We ran HSE06 hybrid DFT on a Fe dopant on a Si site (FeSi) in quartz (SiO2) (P3221, #154) (charge -2, spin 2, about C2 symmetry, nucleus: Si with 4 O at 1.56 to 1.65 Å, 3.11 Å from the atom with the most spin, mean of 2 alike) and found that its net unpaired spin inside the atomic Voronoi polyhedron is 0.008 electrons, its net s-electron spin within the atom's projector augmented-wave sphere is 0.002 electrons, its PAW-sphere p spin population of the atom is 0.003 electrons and its atomic d spin population ρ_d (PAW sphere) is 0.003 electrons.
When an Au dopant on a Si site (AuSi) in beta-Si3N4 (net magnetization 0 μB (q = -1), 1 μB (q = -2), metastable geometry for q = -2) is calculated with DD-r2SCAN (remark: the spin is unsure; a lower electronic state was found; such barriers missed their lab check, and real ones can be far lower), the classical hole-capture energy barrier from the crossing of the configuration-coordinate curves, initial charge -2 is 2.50 eV and the Marcus-theory energy barrier to hole capture, initial charge -2 is 1.11 eV.
We ran RPBE//r2SCAN+rVV10 on the reaction Al* + F* + HBr(g) → AlBr* + HF(g) at a top Al atom (originally bonded to 3 O and 3 F) on fluorinated α-Al2O3(0001), with 15.3 F per nm² (1.37 nm² cell) (remark: not checked against measurements) and found that its ligand uptake energy (negative = exothermic) is 1.62 eV.
We ran RPBE on interstitial C at the asymmetric 61.9° grain boundary (1 -5 5)/(-7 -1 1) (Σ17) in bcc Mo (site ranked 34 of 64 from the most stable by a learned potential, 0.71 solute atoms per nm²) (remark: not checked against measurements; may depend on the cell's size) and found that its impurity segregation energy from the most stable site in the molybdenum bulk (negative if the impurity is bound) is -0.65 eV.
We ran HSE06 on r2SCAN+rVV10 geometries on the 180° domain wall on (100) in polar orthorhombic (Pca21) HfO2 (with the tetragonal pattern kept and the polar layers in register, at +2% biaxial strain across the polar axis) (remark: not checked against measurements) and found that its domain wall energy density is 158.1 mJ/m² and its DW motion barrier for a uniform one-step displacement of the whole wall, O confined to its cation tetrahedron is 128.3 mJ/m².
We ran RPBE//rev-vdW-DF2 on atomic iodine overlayer on the tungsten (110) surface (in-plane cell area 1.14 nm²) and found that its integral formation energy per adsorbate at 6.1 nm⁻², referred to gaseous I2 is -1.69 eV, its integral formation energy per adsorbate at 7.0 nm⁻², referred to gaseous I2 is -1.56 eV and its integral formation energy per adsorbate at 7.9 nm⁻², referred to gaseous I2 is -1.32 eV.
When an In atom (bonded to 5 O at 2.04 to 2.24 Å) (the higher in coupling of 2 such) in InGaZnO4 (amorphous, quench rate = 270 K/ps) (non-defective cell, melt-quench realization 3) is calculated with HSE06 on r2SCAN geometries (remark: such values missed their lab check, which had only other elements; a learned potential made the glass), the ¹¹⁵In quadrupole coupling C_Q (eQV_zz/h) is 377 MHz.
When the aqueous cleavage of the Si-O bond of Si(SiH3)3-OH (a cluster model of silicon) by HF (3 further explicit waters, etchant at 1 mol/L, associative path) is calculated with ωB97M-V/SMD//B3LYP-D4 (remark: this method missed its lab check; the change with temperature is unreliable), the Gibbs energy of activation at 80 °C taken as the largest increase from the reactants or any preceding minimum is 79.9 kJ mol⁻¹ and the lg(k/s⁻¹) per bond from Eyring theory at 80 °C and c(etchant) = 1 mol/L is 1.0.
We ran RPBE ΔSCF on r2SCAN+rVV10 geometries on a surface Ru atom (bonded to 9 Ru, and to S of the adsorbate; level with the adsorbate-free surface's top heavy atom) beside reacted thiophene (rearranged) on bare Ru(0001) (coverage 0.99 per nm²) (remark: its lab check passed, but had no case like this; other products may be lower) and found that its Ru 3d5/2 core-level binding energy relative to E_F (calibrated against one experimental peak) is 279.77 eV and its Ru 3d5/2 BE shift from the substrate signal is -0.22 eV.
When a 2-atom Co cluster on Si0.5Ge0.5(100)-(2×1), with one H on each dimer atom (lowest form found, including any reaction with the surface) is calculated with rev-vdW-DF2 (remark: the same calculation in r2SCAN+rVV10 missed its lab check; an atom lies within the surface; includes the cost of raising sunken adatoms to the surface; it reacts with the surface, and a lower structure may well be missing), the energy gain per atom on clustering of isolated adatoms (positive if clustering is favorable) is 0.39 eV.
When w-ZnO (cell relaxed to zero stress) is calculated with DFT-LDA (remark: not checked against measurements), the thickness coupling coefficient kt² is 7.5 %.
When gaseous RhCl(CO)2 (partial pressure 10 Pa in 100 Pa of N2) is calculated with unimolecular rate theory on r2SCAN-D4//PBE0-D3(BJ) (remark: the same calculation in ωB97M-V missed its lab check on main-group rates; faster routes may be missing), the upper bound on the total one-step unimolecular decomposition rate constant, as log10(k/s⁻¹), at 100 °C is -14.2, the upper bound on the total one-step unimolecular decomposition rate constant, as log10(k/s⁻¹), at 200 °C is -7.2, the upper bound on the total one-step unimolecular decomposition rate constant, as log10(k/s⁻¹), at 300 °C is -2.7, the upper bound on the total one-step unimolecular decomposition rate constant, as log10(k/s⁻¹), at 400 °C is 0.5 and the minimum possible temperature for the overall single-step unimolecular decomposition rate to reach 0.01 s⁻¹ is 320 °C.